First-principles data

H–H bond cleavage (H2* → 2 H*) on Ru(0001) at a Cp precoverage of 2.5 per nm² (1.59 nm² of surface per periodic cell) was studied in optB88-vdW//rev-vdW-DF2 (remark: the same calculation in rev-vdW-DF2 missed its lab check on clean surfaces' barriers; the clean surface's cell may differ in width; the top lies below the separated reactants or products), where its energy of the transition state less that on the clean surface, both relative to the gas equals 0.02 eV.